Calculated properties

Compound, Symmetry, System, Theory, Remark, Formation energy [eV per atom]
Pd₃Au, "I4/mmm, no. 139", -, MACE-MPA-0 (machine-learned potential), -, -0.05
scandium niobate, "I4₁/a, no. 88", -, SevenNet-0 (machine-learned potential), -, -3.00
Ga₄Se₃STe₂, "Cm, no. 8", -, PET-MAD-S 1.6 (machine-learned potential), -, -0.65
In₅AlAsP₃Sb₂, "Pm, no. 6", -, SG4, -, -0.10
Ti2WMn3, P4/mmm, -, MS0, doubtful: it includes the strain energy of another functional's geometry, -0.28
La2SnO5, Pbam, -, MACE-MPA-0 (machine-learned potential), -, -2.91
Sc₂PTe₂, "R-3m, no. 166", "free-standing 2D crystal, 1L nanosheet", r2SCAN-L, doubtful: it includes the strain energy of another functional's geometry, -1.22
MnV₅B₈, "C2, no. 5", -, GGA-PBEsol, -, -0.81
Ti₅VRh₆, "Immm, no. 71", -, HSE, doubtful: it includes the strain energy of another functional's geometry, -0.92
W3Au, Pm-3n, -, GGA-PBEsol, -, 0.30
Cs₂Sr₄BiSbO₁₀, "C2/m, no. 12", -, WC, -, -2.18
Ti₂HfCN₂, "P-3m1, no. 164", -, optB88-vdW, doubtful: it includes the strain energy of another functional's geometry, -1.80
Ru₄Cu₃O₁₂, "Im-3, no. 204", -, HSE, -, -0.72
MgPdGa, "Pnma, no. 62", -, PET-MAD-S 1.6 (machine-learned potential), -, -0.60
BaCuSn, C2/m, -, DFT-LDA, doubtful: it includes the strain energy of another functional's geometry, -0.42
Sr2ZrTaO6, Fm-3m, -, GGA-PBEsol, -, -3.14
Na₂PdCrF₇, "Imma, no. 74", -, GGA-PBEsol, -, -2.26
elpasolite K₂NaCrF₆, -, -, r²SCAN, -, -3.17
La₂Cu₃Ga, "Fmmm, no. 69", -, vdW-DF2, doubtful: it includes the strain energy of another functional's geometry, -0.38
Ti₂Nb₂C₃N, "R-3m, no. 166", -, GGA-PBEsol, -, -1.04
La2Rh2Au, Cmmm, -, GGA-PBEsol, -, -0.69
Pd₂Co₂Ni₂Si₂Ge, "Pm, no. 6", -, SOGGA, -, -0.54
AlGaSe₂, "Cm, no. 8", -, r2SCAN+D3(BJ), -, -0.76
ScAg₂Zn, "P4mm, no. 99", -, N12, doubtful: it includes the strain energy of another functional's geometry, -0.14
Ca2Sc3Se6, C2/m, -, HSE, -, -2.03
Rb₂AuBr₄, "P4/mmm, no. 123", -, PET-OMAD-S (machine-learned potential), -, -1.17
Fe₆SiSnGe, "P-6, no. 174", -, PET-OMat-S (machine-learned potential), -, -0.05
SnGe₂Si₂C, "Cm, no. 8", -, N12, doubtful: it includes the strain energy of another functional's geometry, 0.38
Ta₇VCr₂Rh₂, "Cm, no. 8", -, GGA-PBEsol, -, -0.15
NbWSSe₃, "Pmn2₁, no. 31", -, PET-OMat-S (machine-learned potential), doubtful: it includes the strain energy of another functional's geometry, -0.75
cesium tetrabromogallate, "Pnma, no. 62", -, HSE, -, -1.45
Co₅Pd₄Ni, "P3m1, no. 156", -, BEEF-vdW, doubtful: it includes the strain energy of another functional's geometry, 0.10